Calculated properties

We ran rev-vdW-DF2 on the reaction CH3OH* → CH3* + OH* on Rh(100) (remark: not checked against measurements) and found that its ΔE$_{rxn}$ (species adsorbed separately) is -0.56 eV.
When the surface reaction AlHF* → AlH* + F* on aluminum-terminated D023-ZrAl$_{3}$(110) is calculated with RPBE//rev-vdW-DF2 (remark: this method puts whole depositions too far uphill), the ΔE$_{rxn}$ (species adsorbed separately) is 0.12 eV.